According to HSE06+SOC, conduction-band electrons in trigonal ordered Cd₀.₅Zn₀.₅Se₀.₅S₀.₅ [P3m1] has a Seebeck coefficient at 900 K (doping 1e+18 per cm³) of -405 μV/K, a Seebeck coefficient at 900 K (doping 1e+19 per cm³) of -216 μV/K and a Seebeck coefficient at 900 K (doping 1e+20 per cm³) of -76 μV/K.
At the r²SCAN+SOC level, conduction-band electrons in hexagonal KLiBeF₄ [P6₃] shows a Seebeck coefficient at 900 K (doping 1e+18 per cm³) of -583 μV/K, a Seebeck coefficient at 900 K (doping 1e+19 per cm³) of -385 μV/K and a Seebeck coefficient at 900 K (doping 1e+20 per cm³) of -196 μV/K.
According to HSE06+SOC, hole transport in monoclinic Ca₂W₃O₈ [Cm] has a Seebeck coefficient at 900 K (doping 1e+18 per cm³) of 784 μV/K, a Seebeck coefficient at 900 K (doping 1e+19 per cm³) of 586 μV/K, a Seebeck coefficient at 900 K (doping 1e+20 per cm³) of 387 μV/K and a Seebeck coefficient at 900 K (doping 1e+21 per cm³) of 186 μV/K.
At the HSE06+SOC level, conduction-band electrons in orthorhombic AlVO₄ [Cmcm] shows a Seebeck coefficient at 900 K (doping 1e+18 per cm³) of -892 μV/K, a Seebeck coefficient at 900 K (doping 1e+19 per cm³) of -693 μV/K, a Seebeck coefficient at 900 K (doping 1e+20 per cm³) of -495 μV/K and a Seebeck coefficient at 900 K (doping 1e+21 per cm³) of -297 μV/K.
At the HSE06+SOC level, hole transport in monoclinic RbVO₂(SO₄)·3H₂O [P2₁] (remark: The holes are so heavy that they may hop rather than move in bands, which the calculation assumes) shows a Seebeck coefficient at 900 K (doping 1e+18 per cm³) of 876 μV/K, a Seebeck coefficient at 900 K (doping 1e+19 per cm³) of 678 μV/K, a Seebeck coefficient at 900 K (doping 1e+20 per cm³) of 479 μV/K and a Seebeck coefficient at 900 K (doping 1e+21 per cm³) of 280 μV/K.
According to r²SCAN+SOC, hole transport in monoclinic PbZrO₃ [P2₁/c] has a Seebeck coefficient at 900 K (doping 1e+18 per cm³) of 820 μV/K, a Seebeck coefficient at 900 K (doping 1e+19 per cm³) of 621 μV/K, a Seebeck coefficient at 900 K (doping 1e+20 per cm³) of 423 μV/K and a Seebeck coefficient at 900 K (doping 1e+21 per cm³) of 223 μV/K.
At the r²SCAN+SOC level, holes in Bi2Sn2Te5 [P-3m1] (remark: The undoped crystal's own electrons and holes change the coefficient by 10 μV/K or more up to 10¹⁹ per cm³ at 300 K, up to 10²⁰ at 600 K and up to 10²⁰ at 900 K, and the second set's often at heavier doping and lower temperature too. Those values hang on the overlap, and on giving electrons and holes the same relaxation time. r2SCAN can close a real gap. HSE06 gives these bands no gap) shows a Seebeck coefficient at 900 K (doping 1e+18 per cm³) of 96 μV/K, a Seebeck coefficient at 900 K (doping 1e+19 per cm³) of 101 μV/K, a Seebeck coefficient at 900 K (doping 1e+20 per cm³) of 137 μV/K and a Seebeck coefficient at 900 K (doping 1e+21 per cm³) of 96 μV/K.
At the r²SCAN+SOC level, conduction-band electrons in monoclinic Zn₂MoO₄(TeO₃) [P2₁] shows a Seebeck coefficient at 900 K (doping 1e+18 per cm³) of -789 μV/K, a Seebeck coefficient at 900 K (doping 1e+19 per cm³) of -591 μV/K, a Seebeck coefficient at 900 K (doping 1e+20 per cm³) of -393 μV/K and a Seebeck coefficient at 900 K (doping 1e+21 per cm³) of -200 μV/K.
At the r²SCAN+SOC level, electrons in AgNb(PO4)2 [C2/m] shows a Seebeck coefficient at 900 K (doping 1e+18 per cm³) of -763 μV/K, a Seebeck coefficient at 900 K (doping 1e+19 per cm³) of -565 μV/K, a Seebeck coefficient at 900 K (doping 1e+20 per cm³) of -368 μV/K and a Seebeck coefficient at 900 K (doping 1e+21 per cm³) of -176 μV/K.
At the r²SCAN+SOC level, conduction-band electrons in rhombohedral La₃YZr₄O₁₄ [R-3m] shows a Seebeck coefficient at 900 K (doping 1e+18 per cm³) of -636 μV/K, a Seebeck coefficient at 900 K (doping 1e+19 per cm³) of -439 μV/K, a Seebeck coefficient at 900 K (doping 1e+20 per cm³) of -246 μV/K and a Seebeck coefficient at 900 K (doping 1e+21 per cm³) of -81 μV/K.
According to HSE06+SOC, conduction-band electrons in tetragonal Ga₂MoO₆ [P4₂/mnm] has a Seebeck coefficient at 900 K (doping 1e+18 per cm³) of -619 μV/K, a Seebeck coefficient at 900 K (doping 1e+19 per cm³) of -421 μV/K, a Seebeck coefficient at 900 K (doping 1e+20 per cm³) of -231 μV/K and a Seebeck coefficient at 900 K (doping 1e+21 per cm³) of -87 μV/K.
According to r²SCAN+SOC, conduction-band electrons in monoclinic OsSbTe [P2₁/c] (remark: The undoped crystal's own electrons and holes change the coefficient by 10 μV/K or more up to 10¹⁹ per cm³ at 900 K, and the second set's often at heavier doping and lower temperature too. Those values hang on the gap, and on giving electrons and holes the same relaxation time. r2SCAN usually makes a gap too narrow. HSE06 gives these bands a gap of 1.34 eV) has a Seebeck coefficient at 900 K (doping 1e+18 per cm³) of -172 μV/K, a Seebeck coefficient at 900 K (doping 1e+19 per cm³) of -504 μV/K, a Seebeck coefficient at 900 K (doping 1e+20 per cm³) of -340 μV/K and a Seebeck coefficient at 900 K (doping 1e+21 per cm³) of -173 μV/K.
According to HSE06+SOC, hole transport in triclinic As₂Te₃O₁₁ [P-1] has a Seebeck coefficient at 900 K (doping 1e+18 per cm³) of 772 μV/K, a Seebeck coefficient at 900 K (doping 1e+19 per cm³) of 574 μV/K, a Seebeck coefficient at 900 K (doping 1e+20 per cm³) of 376 μV/K and a Seebeck coefficient at 900 K (doping 1e+21 per cm³) of 183 μV/K.
According to HSE06+SOC, hole transport in monoclinic Ba₂Bi₂O₂S₃ [C2/m] has a Seebeck coefficient at 900 K (doping 1e+18 per cm³) of 673 μV/K, a Seebeck coefficient at 900 K (doping 1e+19 per cm³) of 475 μV/K, a Seebeck coefficient at 900 K (doping 1e+20 per cm³) of 283 μV/K and a Seebeck coefficient at 900 K (doping 1e+21 per cm³) of 113 μV/K.
According to HSE06+SOC, hole transport in monoclinic Ga₂S₃ has a Seebeck coefficient at 900 K (doping 1e+18 per cm³) of 737 μV/K, a Seebeck coefficient at 900 K (doping 1e+19 per cm³) of 538 μV/K, a Seebeck coefficient at 900 K (doping 1e+20 per cm³) of 341 μV/K and a Seebeck coefficient at 900 K (doping 1e+21 per cm³) of 151 μV/K.
At the HSE06+SOC level, hole transport in monoclinic CaGe₄O₉ [C2] (remark: The holes are so heavy that they may hop rather than move in bands, which the calculation assumes) shows a Seebeck coefficient at 900 K (doping 1e+18 per cm³) of 877 μV/K, a Seebeck coefficient at 900 K (doping 1e+19 per cm³) of 679 μV/K, a Seebeck coefficient at 900 K (doping 1e+20 per cm³) of 481 μV/K and a Seebeck coefficient at 900 K (doping 1e+21 per cm³) of 282 μV/K.